Simulation summary

- triclinic TlCrH2Cl8 (space group P-1, no. 2): r2SCAN+U+rVV10 mean atomic volume 22.5 Å3/atom
- orthorhombic Ba3Ag3Al8 (space group Immm, no. 71): r2SCAN meta-GGA shortest Ag–Al bond length 2.60 angstrom, nearest-neighbour Al–Al distance 2.65 angstrom, shortest Ba–Ag bond length 3.46 angstrom, nearest-neighbour Ba–Ba distance 3.83 angstrom